HSE06 on r²SCAN geometries gives an In atom (bonded to 6 O; 3.28 Å from the defect) at an O vacancy holding two H (charge +2; as one H on metal and a hydroxyl; the missing O was bonded to 2 In and 2 Ga; nearest metals Ga at 1.7 Å, In at 2.3 Å, In at 2.4 Å, Ga at 2.6 Å and In at 3.5 Å) in amorphous mixed oxide of indium, gallium and zinc in the atomic proportions 3:2:1 (remark: such values missed their lab check, which had only other elements; a learned potential made the glass) a C_Q(¹¹⁵In) of 225 MHz.

DFT-PBEsol gives vacancy-compensated La-doped Pca2₁ HfO$_{2}$, La on 6.25% of cation sites and vacancies on 1.56% of O sites ((001) film, -1% biaxial strain, Hf$_{30}$La$_{2}$O$_{63}$ SQS cell, homogeneous polarization switching via Pbcm with O crossing the cation planes) (remark: the same calculation in r2SCAN+rVV10 missed its lab check; real films switch at far lower fields) an intrinsic E$_{c}$ from the steepest slope of the path (forward) of 18.4 MV/cm and a backward-switching intrinsic E$_{c}$, from the steepest gradient of the energy–polarization path of 17.6 MV/cm.

DFT-PBEsol predicts that the band of the symmetric C-H stretch of CH3 bonded to Si (3 modes per cell) at the reacting site before the step O-SiMe3* + HfCl4 → O-HfCl3* + SiMe3Cl (earlier: SiMe3(NMe2) binds at O-H and loses NMe2 as HNMe2) on α-cristobalite SiO$_{2}$(101) surface with 4.9 single silanol groups per nm² (A$_{cell}$ = 1.6 nm²) (remark: such values missed their lab check in r2SCAN+rVV10) has an ω$_{harm}$ (intensity-weighted mean) of 2945 cm⁻¹.

DD-PBE0 on HSE06 geometries predicts that the V$_\text{O}$–La$_\text{Hf}$ complex in ZrHfO$_{4}$ (Pc) (polar orthorhombic phase, Hf and Zr in alternate (001) planes, charge -2, spin 1/2, on the O site with 2 Hf and 1 Zr at a mean 2.11 Å, about C1 symmetry, nucleus: Zr with 7 O at 2.00 to 2.29 Å, with the most spin) (remark: not checked against measurements) has a quadrupole interaction constant eQV_zz/h for zirconium-91 of -30.4 MHz.

hybrid DFT (HSE06) predicts that P-vacancy defect near the interface of a pseudomorphically strained In$_{0.5}$Ga$_{0.5}$P epilayer on GaAs(001) (6.3 Å into In$_{0.5}$Ga$_{0.5}$P from interface 1, local environment 2 Ga + 2 In) (remark: one site in one model; one charge is only metastable; includes a wider rearrangement of the stack; this method missed its lab check; includes rebonding) has a vertical transition level relative to the valence band maximum of GaAs, q = -2 → -3 of 1.58 eV, an ionic relaxation energy in charge state -3 after a vertical transition from charge state -2 of 0.25 eV, a vertical transition level relative to the valence band maximum of GaAs, q = -3 → -2 of 1.08 eV, an ionic relaxation energy in charge state -2 after a vertical transition from charge state -3 of 0.25 eV and a configuration coordinate displacement ΔQ for the -2/-3 transition of 4.9 amu^½ Å.

PBEsol ΔSCF on r²SCAN+rVV10 geometries predicts that a C atom (bonded to H, O and 2 C; one of 4 alike) of intact adsorbed Ti(OiPr)4 on bare NiSi(010), in the setting Pnma, whose b is the shortest axis (coverage 0.44 per nm²) (remark: not checked against measurements; the thin slab distorts; the surface is metastable, as it has a lower form; partly dissociated, with a bond stretched by over 18%) has a core-level C 1s binding-energy shift (relative to C bonded to H, O and 2 C in gaseous Ti(OiPr)4, after adding the adsorbate-free surface's work function) of -0.40 eV.

hybrid DFT (HSE06) gives an N vacancy near the SiO$_{2}$/polar-Al$_{0.25}$Ga$_{0.75}$N interfaces (0.7 Å into the Al0.25Ga0.75N from interface 2, the N face, (000-1), of Al0.25Ga0.75N against SiO2, at a site bonded to 1 Al + 2 Ga + 1 Si) (remark: one site in one model; the defect moves or rebonds away from this site; includes a wider rearrangement of the stack; this method missed its lab check) a trap energy E$_{T}$ − E$_{V}$ for the +3/+1 transition, with respect to the Al$_{0.25}$Ga$_{0.75}$N valence band of 1.36 eV, an E$_{CBM}$(Al$_{0.25}$Ga$_{0.75}$N) − ε(+3/+1) of 2.36 eV, an ε(+3/+1) − E$_{VBM}$, a-SiO$_{2}$ of 2.24 eV and an energy from the +3/+1 transition level up to the amorphous SiO$_{2}$ CBM of 5.24 eV.

RPBE//r²SCAN+rVV10 predicts that the reaction CH3* + H* → CH4(g) (recombinative desorption) at facing atoms of two dimer rows (Ge-CH3 and Sn-H) on H/Ge(001)-(2×1), H-covered everywhere but the reaction site (lateral cell area of 2.56 nm²) (remark: r2SCAN+rVV10 missed its lab check on barriers) has an activation barrier of 1.93 eV and a reverse activation energy from the adsorbed products of 1.30 eV.

DD-PBE0 on HSE06 geometries gives C on O's site next to Si on Hf's site in HfO2 (Pca21) (charge +1, spin 1/2, on the O site with 4 Hf at a mean 2.18 Å, about C1 symmetry, nucleus: Si with 3 O at 1.66 to 1.68 Å and 1 C at 1.85 Å, part of the defect, 1.85 Å from the atom with the most spin) (remark: the electron may be partly the host's own) a spin density integrated over the atom's Voronoi cell of 0.022 electrons.

hybrid DFT (HSE06) gives a vacant Si site near the interface between a SiO$_{2}$ overlayer and Si$_{0.75}$Ge$_{0.25}$(110) constrained to the in-plane lattice of Si (0.8 Å into Si$_{0.75}$Ge$_{0.25}$ from interface 2, local environment 1 O + 3 Si) (remark: one site in one model; its rebonding leaves an atom further out short of a bond; this method missed its lab check) an isotropic Si-29 hyperfine coupling constant of the atom with the largest spin density, charge state +1 of -245.7 MHz.

r²SCAN with a full core hole predicts that an O atom (neighbours Ga at 1.85 Å (which has 4 O), Zn at 2.01 Å (4 O), In at 2.13 Å (6 O), Zn at 2.28 Å (4 O)) in amorphous mixed oxide of indium, gallium and zinc in the atomic proportions 1:4:1 (quenched sample no. 1, free of defects, convolved with a 1 eV broadening function, energies calibrated on the observed peak of ZnO) (remark: such values missed their lab check; a learned potential made the glass) has an O K-edge absorption onset at a cross section of 0.25 Mb of 532.28 eV, a centroid energy of the O K-edge absorption spectrum between 528 and 548 eV of 538.66 eV, a photon energy of the 1st of 3 absorption maxima at the oxygen K edge of 533.9 eV, an energy of the 2nd of 3 maxima in the oxygen K-edge X-ray absorption spectrum of 536.1 eV and an oxygen K-edge NEXAFS peak position (3rd peak out of 3) of 540.7 eV.

DFT (r2SCAN) gives an O atom (bonded to 2 In and 1 Ga; 3.54 Å from the defect) at an O vacancy holding two H (charge +2; as one H on metal and a hydroxyl; the missing O was bonded to 1 In and 2 Ga; nearest metals Ga at 1.8 Å, Ga at 1.9 Å, In at 2.5 Å, Ga at 3.2 Å and Ga at 3.6 Å) in amorphous In-Ga-O with In:Ga = 1:5 (remark: not checked against measurements; a learned potential made the glass; without the cell's charged background, about 0.2 eV higher per unit of positive charge; with the core hole its sign may differ) an O 1s BE shift (initial state only) vs. mean O BE of the defect-free film of -0.20 eV and an initial-state O 1s core-level binding energy shift relative to the same atom in the defect-free structure of 0.24 eV.

DFT (r2SCAN) predicts that Al on B's site in h-BN (P63/mmc) (net spin 0 μB at charge 0 and 1 μB at charge -1) (remark: one charge is never the lowest (negative U); this method missed its lab check) has a trap level E$_{t}$ − E$_{v}$ (0/-1) of 4.56 eV and a trap depth E$_{c}$ − E$_{t}$ (0/-1) of 0.22 eV.

r²SCAN molecular dynamics gives the recoil ejection of AlF from the surface of pristine Al(111) after an uptake of 10.9 F atoms nm⁻² (AlF launched as a whole along the outward normal, its Al having 4 bonds to surface F and lying 1.55 Å below the outermost atom, 0.83 nm² surface cell, T = 0 K) (remark: not checked against measurements) an estimated outward translational kinetic energy of emitted AlF$_{2}$ far from the surface, given a recoil of 8.323 eV of 0.24 eV, an estimated outward translational kinetic energy of emitted AlF$_{2}$ far from the surface, given a recoil of 8.745 eV of 0.70 eV, an estimated outward translational kinetic energy of emitted AlF$_{2}$ far from the surface, given a recoil of 9.654 eV of 1.52 eV and an estimated outward translational kinetic energy of emitted AlF$_{2}$ far from the surface, given a recoil of 11.2 eV of 2.14 eV.

harmonic transition-state theory on r²SCAN+rVV10//rev-vdW-DF2 predicts that SiH$_{3}$Cl* → SiH$_{3}$* + Cl* on Ru/Si-terminated CsCl-type RuSi(110) with 12.3 F/nm² preadsorbed (lateral cell area: 0.97 nm²) (remark: the same calculation in rev-vdW-DF2 missed its lab check on clean surfaces' barriers; the surface itself rearranges; the layer rearranges into a lower form than its reference; the layer has a lower arrangement that the search missed; the barrier may be far too high, as the path may not begin at the reactant's lowest pose; counts from the reactant's rearranged layer; the top may be too high, as its layer is in a higher form than the reactant's; may include a further rebuilding of the surface; only an estimate, as no saddle converged) has a log10 of the reverse rate coefficient in s⁻¹ per surface site at 300 °C, for unit coverages of the reacting species of -0.9.

CCSD(T)//ωB97X-D3(BJ) predicts that the vapor-phase ligand metathesis of IrH$_{2}$F$_{4}$ with BH$_{3}$ giving IrH$_{3}$F$_{3}$ and BH$_{2}$F (remark: not checked against measurements; a species has a lower, rearranged form; strong spin-orbit coupling is left out; a species is a high-lying quartet, not what would really form) has a ΔH$_{rxn}$ at 298 K of -77.6 kJ/mol.

r²SCAN+rVV10//rev-vdW-DF2 gives cyclo[CH$_{2}$CH$_{2}$CH$_{2}$CHCHCH]* on Pt(111) (remark: the same calculation in rev-vdW-DF2 missed its lab check) a formation energy relative to CH$_{4}$(g) and H$_{2}$(g) of 4.17 eV.

RPBE//rev-vdW-DF2 predicts that bond scission in HCOOH* to give HCO* and OH* on Mo(321) with a pre-existing N(CH$_{3}$)$_{2}$ adlayer of density 3.6 nm⁻² (lateral cell area: 1.11 nm²) (remark: not checked against measurements) has a reaction energy E$_{rxn}$, non-interacting separate adsorbates of -1.61 eV.

HISS predicts that the F$_\text{i}$–Cl$_\text{C}$ complex in 4H-SiC (C(h) site, total magnetization 1 μ_B (q = +1) and 0 μ_B (q = 0)) (remark: other motions may carry the capture; such barriers missed their lab check, and real ones can be far lower) has a non-radiative electron-capture barrier by Marcus theory, starting from charge state +1 of 0.05 eV.

hybrid DFT (HSE06) gives an I$_\text{As}$ center in Al$_{8}$SbAs$_{7}$ (F$\bar{4}$3m) (ordered alloy, Wyckoff position 4b, coordinated by 4 Al at an average distance of 2.48 Å) a minimum I–Al interatomic distance in charge state +2 of 2.85 angstrom, a magnitude of the I displacement from its lattice site for defect charge +2 of 0.02 angstrom, a minimum I–Al interatomic distance in charge state +1 of 2.88 angstrom, a magnitude of the I displacement from its lattice site for defect charge +1 of 0.01 angstrom, a minimum I–Al interatomic distance in charge state 0 of 2.80 angstrom and a magnitude of the I displacement from its lattice site for defect charge 0 of 0.01 angstrom.

hybrid DFT (HSE06) predicts that an O atom (bonded to 2 Zn at 2.06 to 2.20 Å, 1 In at 2.14 Å and 1 Hf at 2.16 Å; 3.1 Å from the defect's centre; 1.0 Å into the amorphous InGaZn4O7 from the interface) at an O vacancy (charge +2; 0.6 Å into the amorphous InGaZn4O7 from the interface) in a stack of amorphous HfO2 on amorphous InGaZn4O7 (remark: one small model of the interface; includes a wider rearrangement of the stack) has an O IAO charge (ground state) of -1.08 e.

PBEsol ΔSCF on r²SCAN+rVV10 geometries predicts that a C atom (in C5MoO5; bonded to O and Mo, and to Pd of the surface; one of 3 alike) of reacted Mo(CO)6 (split into C5MoO5 (on Pd) and CO (on Pd)) on bare Pd(111) (coverage 0.95 per nm²) (remark: not checked against measurements; other products may be lower) has a C 1s core-level shift (work function of the adsorbate-free surface added) with respect to C bound to O and Mo in gaseous molybdenum hexacarbonyl of -2.57 eV.

PBEsol ΔSCF on r²SCAN+rVV10 geometries gives a surface O atom (bonded to 2 H and Al; donating an H bond to O; level with the adsorbate-free surface's top heavy atom) beside intact adsorbed SiH2Cl2 on OH-terminated AlN(0001) with H$_{2}$O replacing OH on one in four of the top Al atoms (adsorbed at an areal density of 1.00/nm²) (remark: its lab check passed, but had no case like this; the slab has an unscreened polarization field; the surface is metastable, as it has a lower form; the slab's own field lowers the top's lines by roughly 0.55 eV against the substrate's; at best metastable, as a reacted form is lower; a bond of the surface opens) a BE(O 1s) relative to E$_{vac}$ of the surface prior to adsorption (single-line experimental calibration) of 538.18 eV.

DFT (r2SCAN) predicts that the tetragonal (P42/nmc) phase of ZrO$_{2}$ doped with In on 6.25% of cation sites, with 1.56% of the O sites vacant for charge compensation (on a (111) polar-phase template at -2% epitaxial strain, in its own energetically favored orientation, one Zr$_{30}$In$_{2}$O$_{63}$ quasirandom configuration) (remark: the same calculation in r2SCAN+rVV10 missed its lab check) has an energy referenced to the polar Pca21 film of -5.5 meV per formula unit.

optB88-vdW//rev-vdW-DF2 predicts that the decomposition of CH$_{3}$CHCH$_{2}$* to CH$_{2}$CHCH$_{2}$* + H* over Al/Rh-terminated RhAl(110) in the presence of coadsorbed Al(CH$_{3}$) (5.9 nm⁻²) (lateral cell area: 1.01 nm²) (remark: not checked against measurements; the surface itself rearranges; an adsorbed state may be short-lived) has a reaction energy E$_{rxn}$, non-interacting separate adsorbates of 1.19 eV.

r²SCAN+rVV10//rev-vdW-DF2 predicts that the reaction Cu(P(CH3)3)(acac)* → Cu(acac)* + P(CH3)3* on Al-terminated θ-CuAl2(001) precovered with 1.6 acac per nm² (1.83 nm² cell, acac: acetylacetonate) (remark: the same calculation in rev-vdW-DF2 missed its lab check on clean surfaces' barriers; the saddle has no imaginary mode on a rigid slab; the surface itself rearranges; the clean surface's value is doubtful) has a ΔE$_{TS}$ relative to the clean surface (gas-phase reference for both) of -0.03 eV.

DFT (r2SCAN) predicts that an N dangling bond plus added H (two Si back-bonds) near the Si$_{3}$N$_{4}$/GaN polar-face interfaces (a-Si$_{3}$N$_{4}$/GaN(0001) Ga-face, interface 1, 5.4 Å into the a-Si$_{3}$N$_{4}$) (remark: one site in one model; a lower structure may be missing; not checked against measurements) has a H passivation (binding) energy vs. interstitial H at 1.8 Å depth in amorphous Si$_{3}$N$_{4}$, E$_{F}$ − E$_{V}$ = E$_{g}$/2 in GaN, positive if bound of 0.66 eV and a H binding energy (positive if bound) relative to interstitial H 1.8 Å into amorphous Si$_{3}$N$_{4}$, Fermi level at the CBM of GaN of 0.83 eV.

harmonic transition-state theory on optB88-vdW//rev-vdW-DF2 gives the reaction Co(tmeda)Cl2* → Co(CH3N(CH3)CH2CHN(CH3)CH3)Cl2* + H* on Si-terminated CoSi2(111) precovered with 8.1 H per nm² (1.49 nm² cell, tmeda: tetramethylethylenediamine) (remark: the same calculation in rev-vdW-DF2 missed its lab check on clean surfaces' barriers; the layer has a lower arrangement that the search missed; the barrier may be too low, as DFT didn't follow the whole path; may be too fast, as any rise to the separated fragments isn't counted) a log10 of the reactive sticking probability at 300 °C, assuming no blocking by the layer of 0.0.

binary-encounter-Bethe (BEB) theory on G0W0 levels//ωB97X-D3(BJ) gives gaseous NbH3 (name: niobium trihydride) (remark: not checked against measurements; a structure keeps a stray imaginary mode) a total electron-impact ionization cross section at the peak of 7.84 Å² and an electron impact energy at maximum σ$_{ion}$ of 58 eV.

DD-RSH-CAM predicts that an Au$_\text{Si}$ center in hafnon (HfSiO$_{4}$) (remark: spin-orbit coupling matters here, and is left out; less sure for a partly filled d or f shell) has a trap level E$_{t}$ − E$_{v}$ (-2/-3) of 5.40 eV and a trap depth E$_{c}$ − E$_{t}$ (-2/-3) of 3.49 eV.

r²SCAN+rVV10 predicts that the band of the rock of CH3 bonded to N (mixed with the antisymmetric deformation of CH3 bonded to N; the highest in wavenumber of 3 such; 4 modes per cell) at the reacting site after the step Ti(NMe2)4 → Ti(NMe2)3* + NMe2* on bare (111)-oriented Ir (A$_{cell}$ = 1.0 nm²) (remark: such values missed their lab check in r2SCAN+rVV10; the product may have lower forms) has an ω$_{harm}$ (intensity-weighted mean) of 1260 cm⁻¹.

HSE06-D3(BJ)//r²SCAN+rVV10 predicts that the etch step (*Ge)2(*SiCl)GeCl → the surface without it + GeCl2(g) (GeCl2 leaving, with its neighbour's Cl; once the site has reacted with 1 Cl2) on bare Si0.5Ge0.5(100), with buckled dimers (p(2×2)) (1.22 nm² cell) (remark: its k-points omit Γ, so the gap may be too wide; one random arrangement of the alloy) has a computed band gap of the thin slab before the reaction step, including surface states of 1.04 eV, an energy of the highest occupied state of the initial slab, referenced to vacuum of -5.86 eV and a lowest unoccupied level of the slab relative to the vacuum level before reaction of -4.82 eV.